[HISS] LaGaTeSe (space group #26): harmonic mean of the directional hole effective masses = 0.230 m_0, Voigt–Reuss–Hill shear modulus = 39.86 GPa, E_Hill = 97.77 GPa, highest phonon frequency at q = 0 for the cell used in the calculation = 213.2 cm^-1, energy of mixing ΔE_mix (reference states: LaGaSe2 and LaGaTe2, both in space group Pmc21) = 0.962 meV atom⁻¹, νH = 0.227
[TASK] ZnCdSn2O6 (space group #146): harmonic mean of the directional hole effective masses = 2.072 m_0
[TM] Fr2AgScBr2Cl4 (space group #139): harmonic mean of the directional hole effective masses = 0.797 m_0
[GGA-PBEsol] AlY2LuO6 (space group #156): harmonic mean of the directional hole effective masses = 0.921 m_0
[r2SCAN+D3(BJ)] ZnCd3Te3Se (space group #160): harmonic mean of the directional hole effective masses = 0.248 m_0
[mBJ] PbCd5Se6 (space group #146): harmonic mean of the directional hole effective masses = 1.319 m_0
[LDA] Ba2OPo (space group #129): harmonic mean of the directional hole effective masses = 0.536 m_0, Voigt–Reuss–Hill shear modulus = 18.13 GPa, E_Hill = 48.02 GPa, elastic stiffness constant C11 = 72.85 GPa, elastic stiffness constant C12 = 54.25 GPa
[r²SCAN] Mg4CdO5 (space group #87) (remark: doubtful): harmonic mean of the directional hole effective masses = 1.583 m_0